supported Rh_5 cluster on bare NiAl(110), lowest-energy structure found, unreacted with the surface | RPBE (remark: the same calculation in r2SCAN+rVV10 missed its lab check) | energy released per atom when isolated adatoms aggregate into the cluster (positive if exothermic): 0.31 eV | formation energy per atom with respect to bulk metal: 0.57 eV | Eb/n relative to isolated gas-phase atoms (positive = bound): 4.42 eV | fragmentation energy, N → 3 + 2 atoms, both fragments adsorbed: 0.53 eV
initially bare amorphous HfO2 slab with 2.5 O/nm² removed and 2 Cl added in place of each, removal of one surface atom as HfCl4(g), 1.20 nm² surface cell | rev-vdW-DF2//r2SCAN+rVV10 (remark: not checked against measurements; a rebuilt layer, which a real surface needn't reach; an upper bound; one patch of a glass that a learned potential made) | E_rem, lowest value among the sites found, any ligands sourced from the surface: 5.06 eV
Cl on S's site beside a vacancy of S in the same plane in free-standing monolayer 2H-MoS2 | rev-vdW-DF2 (remark: not checked against measurements) | E_form (neutral) relative to the isolated Cl2 molecule and α-S: 3.45 eV
CF2 adsorbed on the clean Pt(111) surface, molecular adsorption, coverage 0.94 nm⁻² | r2SCAN+rVV10 (remark: this method missed its lab check) | E_ads (negative for stable adsorption): -3.04 eV
alpha-Al2O3 in R-3c, Ag on Al's site, charge -2, Ag relaxed off the site, no free-carrier scattering, 1e20 defects/cm³, averaged over directions | r2SCAN + T-matrix and Boltzmann transport (remark: this method missed its lab check on dopants that give free carriers; the defect's scattering is probably a little low; may not be converged in the phonon mesh) | κ_lat(200 K): 39.5 W m⁻¹ K⁻¹ | κ_lat(400 K): 19.9 W m⁻¹ K⁻¹ | κ_lat(600 K): 14.0 W m⁻¹ K⁻¹
polar orthorhombic (Pca21) ZrO2 with Ba on 3.12% of the cation sites and compensating vacancies on 1.56% of the O sites, (001) layer strained biaxially by +3%, random alloy modelled by a single Zr31BaO63 SQS, no domain walls, long axis as 1 and polarization direction as 3, fluorite taken as the nonpolar reference | DFT (LDA) (remark: not checked against measurements) | elastic stiffness C44: 76 GPa | elastic stiffness C55: 59 GPa | elastic stiffness C66: 86 GPa
reaction 5 CoSi(s) + Co(tmeda)Cl2(g) → 3 Co2Si(s) + 1/2 Si3N4(s) + 2 C(s) + 1/2 SiCl4(g) + 4 CH4(g), tmeda: tetramethylethylenediamine | r2SCAN+rVV10//rev-vdW-DF2 (remark: this method missed its lab check, putting depositions too far uphill) | reaction energy (electronic): -5.00 eV | ΔrG at 200 °C, pi = 1 bar for every gas: -7.55 eV | ΔrG at 300 °C, pi = 1 bar for every gas: -7.98 eV | ΔrG at 400 °C, pi = 1 bar for every gas: -8.42 eV
monoclinic zirconia in P21/c, N replacing O, charge 0, spin 1/2, on the O site with 3 Zr at a mean 2.09 Å, about C1 symmetry, nucleus: Zr with 6 O at 2.05 to 2.27 Å and 1 N at 2.12 Å, 2.12 Å from the atom with the most spin | r2SCAN on HSE06 geometries (remark: this charge is never the stable one; the isotropic part lacks core polarization; in a test radical the isotropic part was over 25% off the all-electron value) | axial hyperfine parameter b of ⁹¹Zr (defined by A∥ = a + 2b): -0.82 MHz
amorphous mixed oxide of indium, gallium and zinc in the atomic proportions 3:1:1, Ga atom (bonded to 4 O and 1 H; to 4 O without the defect; 1.84 Å from the defect) at interstitial H (charge -1; as H on metal; nearest metals In at 1.8 Å, Ga at 1.8 Å, In at 3.1 Å, Ga at 3.1 Å and In at 3.4 Å) | DFT-r2SCAN (remark: not checked against measurements; a learned potential made the glass; usually not the lowest form at this charge; without the cell's charged background, about 0.2 eV higher per unit of positive charge; with the core hole its sign may differ) | Ga 1s binding energy shift in the initial-state approximation, relative to the Ga mean in the pristine film: -0.15 eV | initial-state Ga 1s core-level binding energy shift relative to the same atom in the defect-free structure: -0.21 eV
ZB GaN containing 50% lutetium (cation basis), stress-free, Ga24Lu24N48 SQS supercell, one configuration | r2SCAN+rVV10 | average effective coordination number of Ga: 4.0 | average first-shell bond length of Ga: 1.985 Å | average effective coordination number of Lu: 4.0 | average first-shell bond length of Lu: 2.172 Å | average effective coordination number of N: 3.8 | average first-shell bond length of N: 2.056 Å
triclinic HfZrO4 (HZO) in P-1, Pb replacing Zr, ordered alloy, elemental reference states for all atomic chemical potentials | rev-vdW-DF2 with HSE06 band edges (remark: not checked against measurements) | midgap formation energy: 8.52 eV | favoured charge state with the Fermi energy at the middle of the band gap: 0.00 e
TaSi2 in P6222, Co on Ta's site at the stacking fault on (0001), with a shift of 1/6[2-1-10] | DFT-r2SCAN | m_Co at the fault-plane nearest site: 1.30 μ_B | local magnetic moment on Co in the bulk-like region away from the fault: 1.09 μ_B
amorphous phase of InGaZnO4 (270 K/ps quench), Ga atom (bonded to 4 O; 3.23 Å from the defect) at an O vacancy holding one H (charge -1; as H on metal; the missing O was bonded to 2 In and 2 Zn; nearest metals Zn at 1.7 Å, Zn at 1.9 Å, In at 2.7 Å, In at 2.7 Å and Ga at 3.2 Å) | HSE06 on r2SCAN geometries (remark: such values missed their lab check; a learned potential made the glass; metals trap two of the electrons, and in HSE06 such forms are almost never as stable as charge +1; includes a lasting rearrangement of the glass) | nuclear quadrupole coupling constant C_Q of ⁷¹Ga: 27.0 MHz
Σ7 (0001) twist grain boundary in hcp Zr | LAK + Landauer transport (remark: the same calculation in r2SCAN missed its lab check; may include another fault beside the boundary) | resistance–area product (RA): 2.33 fΩ m² | ⟨R⟩, average electron reflection probability: 56.6 % | ballistic Landauer conductance per unit area: 0.2426 ×10¹⁵ S/m²
tetragonal WSi2 (tungsten disilicide) in I4/mmm, unsupported nanowire of diameter 0.58 nm with its axis along [110], made, 9 atoms per unit cell, composition W3Si6 | RPBE on rescaled r2SCAN geometries (remark: partly reconstructed from the ideal cut) | maximum atomic magnetic moment: 0.33 μ_B | lowest signed atom-resolved magnetic moment (positive along the largest moment): 0.00 μ_B | signed sum of atomic magnetic moments in the 9-atom cell: 0.85 μ_B
bare Mo(110) surface, benzenethiol adsorbed, 1.12 nm² supercell | r2SCAN+rVV10 | minimum S(molecule)–Mo(surface) distance: 2.43 Å | minimum C(molecule)–Mo(surface) distance: 2.19 Å | maximum C–C bond extension Δr/r0 in the molecule on adsorption: 5 % | net Bader charge of the adsorbed molecule: -1.35 e
Si(100)-2×1 fully covered by Cl-Si-Si-Cl dimers, one impact of a neutral 15 eV Ar atom, incident along the normal, aimed at a point 0.1 Å from the highest Si atom, on a line that passes 0.75 Å from Cl 1.9 Å above the top and 0.10 Å from Si at the top, slab at 0 K, at the moment of the greatest force on the projectile | PBEsol on r2SCAN geometries (remark: not checked against measurements; one trajectory, not a mean) | potential energy relative to the slab at rest and the projectile at infinity: 6.40 eV
amorphous Ga-Zn oxide (Ga:Zn = 5:1), O vacancy holding two H (charge +1; as unbonded H and H on metal; the missing O was bonded to 3 Ga; nearest metals Ga at 1.7 Å, Ga at 2.1 Å, Ga at 2.5 Å, Ga at 3.0 Å and Ga at 3.4 Å) | HSE06 on r2SCAN geometries (remark: not checked against measurements; a learned potential made the glass; this form is never the stable one in HSE06) | square root of the second central moment of the full EPR spectrum due to In, Ga and H hyperfine interactions: 23.5 mT | second-moment width √M2 of the full In, Ga and H ESR hyperfine envelope omitting the nucleus with the largest share of M2: 4.5 mT | participation ratio P of the spin distribution (~170-atom cell, whole cell = 1): 0.016
orthorhombic (Pca2_1) HfO2(111) ferroelectric capacitor with Ru(0001) electrodes at zero bias, 4-cation-layer monodomain film, sharp interfaces, hcp Ru electrodes strained to the film lattice, P referenced to cubic fluorite | r2SCAN+rVV10 (remark: not checked against measurements; rough, as the film has no bulk-like middle) | polarisation along the film normal at mid-thickness as a proportion of its bulk value: 112 %
alpha-germanium telluride in R3m, C replacing Te | r2SCAN+rVV10 with HSE06 band edges + a hydrogenic model with r2SCAN's band mass (remark: spin-orbit coupling matters here, and is left out; this method missed its lab check) | (-/0) acceptor level above the valence band: 0.00 eV | (-/0) acceptor level below the conduction band: 0.72 eV | (2-/-) double acceptor level above the valence band: 0.00 eV | (2-/-) double acceptor level below the conduction band: 0.72 eV
Si(001)/SiO2 interface, Si dangling bond (backed by three Si, a model of the Pb1 centre) near the interface, 0.6 Å into the Si from interface 2, total charge 0, reaction: Si-H + NH3 → Si-NH2 + H2 | r2SCAN + harmonic transition-state theory (remark: one path at one site in one model; an end point may not be fully relaxed; more than one step, with one saddle converged; only H's modes are counted; no tunnelling; not checked against measurements) | reverse H/D kinetic isotope effect at 125 °C: 2.3 | reverse H/D kinetic isotope effect at 400 °C: 2.1
one In atom on free-standing pristine monolayer 1H-WSe2, at the transition state for passing through | r2SCAN+rVV10 | distance from the sheet's mid-plane: 1.15 Å | net atomic charge of In from Bader analysis: 0.75 e | atomic moment of indium by Hirshfeld analysis: 0.08 μ_B | total magnetisation: 1 μ_B | nearest-neighbor In–Se distance: 2.39 Å | nearest-neighbor In–W distance: 2.61 Å
amorphous SiOC (9 at.% C, no H, modeled as Si42C10O64), reaction Si-C + H2 → Si-H + H-C of one molecule with one Si-C bond, at one 1.98 Å bond picked for a low transition state and for a low product, with the attacked Si bonded to 3 O and 1 C, and the leaving C to 4 Si at angles of 108°, 108° and 120° to the bond | r2SCAN+rVV10 (remark: barely checked against measurements; the glass is a bond-switching model; other bonds change too; probably about 0.2 eV too low, to judge by coupled cluster on molecules) | saddle-point energy (isolated molecule + pristine glass taken as zero): 1.75 eV | E_act with respect to the molecule's most favorable state next to the bond: 1.88 eV
Ge(GeH3)2(OH)-H oxidation at the Ge-H bond (Ge cluster model, oxidant: AcOOH, solvent: water), oxidation in a single elementary step, 1 molar etchant, 3 more waters included explicitly | ωB97M-V/SMD//B3LYP-D4 (remark: this method missed its lab check; B3LYP-D4 and ωB97M-V disagree, so the saddle may be misplaced; probably too high, as this functional overestimates saddles with a long O-O bond; ωB97M-V's barriers for Ge and SiGe are far above those from measured etch rates) | largest free energy barrier at 25 °C measured from the reactants or any preceding minimum: 114.5 kJ/mol | per-bond log10 TST rate (rate in s⁻¹) for 1 M etchant at T = 25 °C: -7.3 | log_10 of the second-order transition-state theory rate constant per bond in M⁻¹ s⁻¹ (25 °C, dilute limit): -7.3